## L10 CoNi (space group P4/mmm, tetragonal), (110) facet, 3.4 Å slab
r2SCAN+SOC results
remark: doubtful
WF: 4.73 eV

## CoPt2Ni3 (space group Cm), (010) surface, 6.6 Å film
GGA-PBEsol results
WF: 4.80 eV